DFT-r2SCAN gives GaPtSrBa (R3m) (remark: doubtful: two programs disagree under PBEsol) a ρλ along the c-axis of 28.21 10⁻¹⁶ Ω m².
DFT-r2SCAN predicts that TiBe5 (P6/mmm) has a ρλ along the c-axis of 22.57 10⁻¹⁶ Ω m².
DFT-PBEsol predicts that Cu2LaMg (R-3m) has a ρλ along the c-axis of 23.39 10⁻¹⁶ Ω m².
DFT-r2SCAN gives LiBa2 (I4/mcm) a ρλ along the c-axis of 26.32 10⁻¹⁶ Ω m².
DFT-PBEsol gives GaInTe2 (P4/mmm) (under 3 GPa pressure) a ρλ along the c-axis of 12.06 10⁻¹⁶ Ω m².
DFT-PBEsol gives Mg2Ba3 (P-3m1) a ρλ along the c-axis of 24.48 10⁻¹⁶ Ω m².
DFT-r2SCAN predicts that CaGeO (P4/nmm) (at the lattice parameters of CaGeN) has a ρλ along the c-axis of 39.44 10⁻¹⁶ Ω m².
DFT-r2SCAN gives SnCdAg (I4mm) a ρλ along the c-axis of 11.03 10⁻¹⁶ Ω m².
DFT-r2SCAN gives NiVSi (P63/mmc) a ρλ along the c-axis of 11.52 10⁻¹⁶ Ω m².
DFT-r2SCAN predicts that CuW5 (P4/mmm) (at the lattice parameters of Nb5Cu) has a ρλ along the c-axis of 13.40 10⁻¹⁶ Ω m².
DFT-r2SCAN predicts that AuCaGe (P63/mmc) has a ρλ along the c-axis of 9.117 10⁻¹⁶ Ω m².
DFT-r2SCAN gives Ir2RuSi2 (P-3m1) a ρλ along the c-axis of 12.45 10⁻¹⁶ Ω m².